{"formula": "SnCuScS3", "sg": "P2_1/m", "case": "neutral point defect He(i), 36-atom cell, from the pure elements", "xc": "MACE-MPA-0 (machine-learned potential)", "E_form [eV]": 0.13}
{"formula": "AlGaPt2Sr", "sg": "I-4m2", "case": "point defect Au(Pt), 1 in 10", "xc": "HISS", "density of states N(E) averaged over approximately EF ± 0.4 eV [states/eV per atom]": 0.369}
{"formula": "AlTi4C2S (11-20)", "sg": "P-6m2", "case": "7.8 Å film", "xc": "LDA", "theoretical bandgap [eV]": 0.00}
{"formula": "YPd2Si2", "sg": "I4/mmm", "xc": "r2SCAN+SOC", "density of states N(E) averaged over approximately EF ± 0.2 eV [states/eV per atom]": 0.463}
{"formula": "In2Sc3Mg (10-10)", "sg": "P-3m1", "case": "12.9 Å film", "xc": "LDA", "density of states N(E) averaged over approximately EF ± 0.2 eV [states/eV per atom]": 1.014}
{"formula": "SnRaF6", "sg": "R-3", "case": "neutral point defect Li(i), 24-atom cell", "xc": "r2SCAN+D3(BJ)", "theoretical largest gap near EF [eV]": 4.171, "theoretical occupied-unoccupied gap [eV]": 0.527}
{"formula": "ZrTeSe4", "sg": "P2/m", "case": "vanadium substituting for Zr, 1 in 4", "xc": "HSE06+D3(BJ)", "remark": "doubtful: the moment doesn't fit the electron count, so bands are partly filled on this k-mesh", "theoretical largest gap near EF [eV]": 0.927, "theoretical occupied-unoccupied gap [eV]": 0.000, "net μ_spin per cell [μ_B]": 1.5, "maximum spin magnetic moment on a single atom [μ_B]": 1.844}
{"formula": "geikielite (magnesium titanate)", "case": "point defect Ir(Mg), 1 in 8", "xc": "GGA-PBEsol", "substitutional energy [eV]": 6.88}